| compound | case | theory | result |
|---|---|---|---|
| the gas-phase protolysis Al(CH3)2Cl + HN(CH3)2 → Al(N(CH3)2)(CH3)Cl + CH4 | - | ωB97X-D3(BJ) | Al-N distance (new bond, first product) 1.76 Å; Mayer bond order of the new Al-N bond in the first product 1.19; Hirshfeld stockholder charge on the first product's aluminum atom 0.56 e; r(H–C) for the bond formed in the second product 1.10 Å; Mayer bond order (MBO) of the newly formed H–C bond in the second product 1.00 |
| Al(OH)F(H2O)-NHAl(OH)2(H2O) in water | prior to attack on the bond marked by the dash | B3LYP-D4/C-PCM | interatomic distance r(Al-N) for the bond to the departing group 1.918 Å |
| intermediate of the gas-phase ligand exchange Hf(N(CH3)2)3Cp + AlCl3 → Hf(N(CH3)2)2CpCl + Al(N(CH3)2)Cl2 | singlet state, off-pathway, with both old and new bonds present | ωB97X-D3(BJ) | Al-N internuclear distance for the bond formed in going from reactants to products 1.89 Å; Mayer bond order of the Al–N bond formed in the reaction 0.75 |
| first transition state (TS1) along the pathway by which HBr breaks the Al–N bond of Al(OH)2(H2O)-NHAl(OH)2(H2O) (a cluster representing AlN) in water | 3 further explicit waters, etchant at 1 mol/L, its parts already together, a path on which the metal first binds the new group; at this point: Al-Br forms | B3LYP-D4/C-PCM | interatomic distance r(Al-N) for the bond to the departing group 1.953 Å; absolute value of the imaginary frequency 103 cm-1; Al···Br distance for the bond being formed 2.996 Å; forming bond–leaving group bond angle 166 ° |